DFT results

ordered Cs0.5Rb2.5AuGe4 [Pmm2, orthorhombic]
functional: PBEsol
remark: doubtful
hole mass (harmonic mean over directions): 0.480 m_e

ordered Sn0.2Ge0.8S0.2Te0.8 [R3m, rhombohedral]
functional: SCAN
hole mass (harmonic mean over directions): 0.213 m_e

ordered ZnS0.2Se0.4Te0.4 [R3m, rhombohedral]
functional: AM05
hole mass (harmonic mean over directions): 0.258 m_e

ordered BiOI0.75Br0.25 [Pm, monoclinic]
functional: PBEsol
hole mass (harmonic mean over directions): 0.760 m_e
highest zone-centre vibration of the computed cell: 478.0 cm⁻¹
energy of mixing from BiOBr and BiOI in the Pnma structure: 5.679 meV/atom

YLuTa2O8 [P2, monoclinic]
functional: vdW-DF2
hole mass (harmonic mean over directions): 2.886 m_e

BaSrScNbO6 [P4/nmm, tetragonal]
functional: PBE
remark: doubtful
hole mass (harmonic mean over directions): 1.535 m_e

ordered GaTe0.25Se0.25S0.5 [Cm, monoclinic]
functional: MS2
hole mass (harmonic mean over directions): 0.438 m_e

cubic cesium cadmium bromide
functional: PBEsol
remark: doubtful
hole mass (harmonic mean over directions): 0.462 m_e

PbS, sheet
functional: PBE
hole mass (harmonic mean over directions): 0.179 m_e

ordered Hf0.5Zr0.5PCl [Pm, monoclinic]
functional: PBE
remark: doubtful
hole mass (harmonic mean over directions): 1.454 m_e

ordered Ba0.5Sr0.5HfO3 [Fm-3m, cubic]
functional: PBEsol
remark: doubtful
hole mass (harmonic mean over directions): 1.211 m_e

NaH4PO5 [P21/m]
functional: PBEsol
remark: doubtful
hole mass (harmonic mean over directions): 7.731 m_e